First-principles data

- NbS₂F₂ in No. 2: HSE06+D3(BJ) heat of formation -2.0 eV atom⁻¹